{"formula": "the reaction TiNBr3* → TiNBr2* + Br* on N/Ti-terminated TiN(100)", "xc": "RPBE//rev-vdW-DF2", "remark": "this method puts whole depositions too far uphill", "reaction energy at infinite separation of the adsorbed species [eV]": -0.06}
{"formula": "amorphous Al2O3 with 7.2 OH per nm²", "case": "reaction O-H* + MoO2Cl2 → O-MoO2Cl* + HCl at a full inhibitor layer of phenol (bound by phenol + OH* → C6H5O* + H2O; 3.6 per nm²), 1.11 nm² cell", "xc": "HSE06-D3(BJ)//r2SCAN+rVV10", "remark": "not checked against measurements; one patch of a glass that a learned potential made; the slab has a lower form", "ΔE_rxn (separated reactants → adsorbed products) [eV]": 0.32}
{"formula": "the reaction CH2CH* → C2H2* + H* on Ni-terminated δ-Ni2Si(100) (axes b < a < c)", "xc": "rev-vdW-DF2", "remark": "not checked against measurements", "reaction energy at infinite separation of the adsorbed species [eV]": 0.38}
{"formula": "Mo(NH2)I2*-to-Mo(HI)(NH)I* conversion on Mo/N-terminated beta-Mo2N(001)", "xc": "rev-vdW-DF2", "remark": "this method puts whole depositions too far uphill; the program warned about an electronic state", "reaction energy at infinite separation of the adsorbed species [eV]": 2.17}
{"formula": "bond scission in adsorbed CH3CH2CH3 yielding CH3CHCH3* + H* on the Si/Ti-terminated (131) plane of the C54 polymorph of TiSi2 (Miller indices for a < b < c)", "xc": "optB88-vdW//rev-vdW-DF2", "remark": "not checked against measurements", "reaction energy at infinite separation of the adsorbed species [eV]": 0.30}
{"formula": "CH3C(CH2)OH* dissociation to CH3C(CH)OH* + H* on the RhAl(110) surface exposing both Al and Rh", "xc": "rev-vdW-DF2", "remark": "not checked against measurements", "reaction energy at infinite separation of the adsorbed species [eV]": -0.06}
{"formula": "the reaction cyclo[C(CH2CH3)(SiCl2)CHCHCHCH]* → cyclo[C(CH2CH3)(SiCl)CHCHCHCH]* + Cl* on Ni/Si-terminated NiSi(111)", "xc": "optB88-vdW//rev-vdW-DF2", "remark": "not checked against measurements; the surface itself rearranges", "reaction energy at infinite separation of the adsorbed species [eV]": -0.53}
{"formula": "amorphous Ta2O5 surface bearing 4.7 OH groups per nm²", "case": "reaction [C2H5O]* + MoO2Cl2 → Cl* + [C2H5O]MoO2Cl at a full inhibitor layer of ethanol (bound by EtOH + OH* → C2H5O* + H2O; 4.7 per nm²), less one molecule per cell,, 1.27 nm² cell", "xc": "rev-vdW-DF2//r2SCAN+rVV10", "remark": "not checked against measurements; in the adsorbed product the ligand only bridges to the surface; one patch of a glass that a learned potential made; the slab has a lower form", "ΔE_rxn (separated reactants → adsorbed products) [eV]": -0.62}
{"formula": "the reaction (EtCp)* + O* → cyclo[C(CHCH3)CHCHCHCH]* + OH* on Mo(110)", "xc": "optB88-vdW//rev-vdW-DF2", "remark": "not checked against measurements", "reaction energy at infinite separation of the adsorbed species [eV]": 0.54}
{"formula": "clean Ru(0001) surface", "case": "reaction Hf(NMe2)4 → Hf(NMe2)3* + NMe2* (Hf(NMe2)4 = tetrakis(dimethylamido)hafnium) at a full inhibitor layer of methoxytrimethylsilane (bound by SiMe3(OMe) → SiC4H11O* + ½ H2; 2.5 per nm²), less one molecule per cell,, 1.57 nm² cell", "xc": "r2SCAN+rVV10", "remark": "not checked against measurements", "ΔE_rxn (separated reactants → adsorbed products) [eV]": -1.37}
{"formula": "CH3NCH* dissociation to CH2NCH* + H* on the IrAl(110) surface exposing both Al and Ir", "xc": "optB88-vdW//rev-vdW-DF2", "remark": "not checked against measurements", "reaction energy at infinite separation of the adsorbed species [eV]": 0.36}
{"formula": "Al(C2H5)Cl* → Al(C2H5)* + Cl* on the Al-terminated θ-CuAl2(001) surface", "xc": "r2SCAN+rVV10//rev-vdW-DF2", "remark": "this method puts whole depositions too far uphill", "reaction energy at infinite separation of the adsorbed species [eV]": 0.22}
{"formula": "elementary step CH2CHCH2* + O* → CH2CHCH* + OH* on Rh(211)", "xc": "RPBE//rev-vdW-DF2", "remark": "not checked against measurements", "reaction energy at infinite separation of the adsorbed species [eV]": 0.43}
{"formula": "non-crystalline Hf2Si2O5N2", "case": "reaction Hf-O + HF → Hf-F + H-O of one molecule with one Hf-O bond, at one 1.89 Å bond picked as typical, with the attacked Hf bonded to 3 O and 2 N, and the leaving O to 1 Si and 1 Hf at an angle of 157° to the bond", "xc": "PBE0-D3(BJ) on r2SCAN+rVV10 geometries", "remark": "the same calculation in r2SCAN+rVV10 missed its lab check on reaction energies; a learned potential made the glass; the search is unsure in glasses with a metal; the attacked bond doesn't fully break", "reaction energy ΔE referenced to the isolated molecule and the bare glass, negative if favorable [eV]": -0.12}
{"formula": "amorphous SiO2 surface bearing 4.1 OH groups per nm²", "case": "reaction [C2H3O2]* + Ru(dmbd)(CO)3 → [C2H3O2]Ru(dmbd)(CO)2* + CO (Ru(dmbd)(CO)3 = tricarbonyl(2,3-dimethylbutadiene)ruthenium) at a full inhibitor layer of acetic acid (bound by AcOH + OH* → C2H3O2* + H2O; 3.4 per nm²), 1.45 nm² cell", "xc": "ωB97M-V//r2SCAN+rVV10", "remark": "not checked against measurements; one patch of a glass that a learned potential made; the slab has a lower form", "ΔE_rxn (separated reactants → adsorbed products) [eV]": 0.29, "energy of the separated products relative to the separated reactants [eV]": 0.48}
{"formula": "the reaction SiClOH* → OH* + SiCl* on Si-terminated Mo5Si3(110)", "xc": "r2SCAN+rVV10//rev-vdW-DF2", "remark": "not checked against measurements", "reaction energy at infinite separation of the adsorbed species [eV]": 0.17}